First-principles data

DFT-r2SCAN gives a cerium-for-titanium substitution (6-fold site) in TiO (P-62m, hexagonal) (dopant: Ce, 16.7%) (remark: doubtful: the average over energy may be far from the value at the Fermi level itself, and can even change the other way) a D(E) averaged from about 0.4 eV below to about 0.4 eV above EF of 0.576 states/eV per atom. SevenNet-l3i5+D3(BJ) (machine-learned potential) predicts that a lead-for-hafnium substitution in HfSe (I41md, tetragonal) (substitution level 1/18) has a substitution energy E_sub of 3.56 eV. DFT-r2SCAN predicts that neutral titanium on the indium site (site 1 of 2) in CaIn2TiO6 (R3, rhombohedral) (supercell size: 40 atoms) has a theoretical largest energy gap near the Fermi level of 3.437 eV and a theoretical electronic gap between occupied and empty levels of 0.000 eV. DFT-r2SCAN predicts that a ZrRuRhGa(110) slab (F-43m, cubic) (6.6 Å slab) has a work function of 4.20 eV. DFT-r2SCAN predicts that a Hf2CSi(11-20) slab (P63/mmc, hexagonal) (4.9 Å slab) has a mean NN distance of 2.238 Å, a film thickness measured between the outermost atomic centers of 3.240 Å and a shortest interatomic distance d_min of 2.111 Å. DFT-PBEsol predicts that neutral tellurium on the cadmium site (site 1 of 3) in Mg3Cd3S2Te4 (P1, triclinic) (pure-element reservoirs, 36-atom supercell) has a ΔEf of 2.23 eV. DFT-r2SCAN predicts that neutral indium on the arsenic site (next to 4 Ga and 2 In) in In4Ga3As2Sb5 (P1, triclinic) (pure-element reservoirs, 28-atom supercell) (remark: doubtful: it includes the strain energy of another functional's geometry) has a ΔEf of 0.20 eV. DFT (LDA) predicts that a neutral missing indium atom (site 5 of 5) in In5GaP2As4 (P3m1, trigonal) (supercell size: 48 atoms) has a theoretical electronic gap between occupied and empty levels of 0.000 eV.